MoB4 (P63/mmc): theory against experiment

Density
- measured: 6.176 g/cm³
- calculated, r2SCAN+rVV10: 5.63 g/cm³
- calculated, r²SCAN: 5.62 g/cm³